DFT results

Formula; Case; Theory; Remark; Stable charge across the gap of monolayer MoS2 [e]
near-interfacial H_i defect in the a-HfO2/single-layer MoS2 heterostructure; distance to interface 2 = 5.4 Å, in a-HfO2, CN(O) = 1 at q = +1, CN(Hf) = 3 at q = -1; HISS; "one site in one model; shallow levels aren't counted"; 1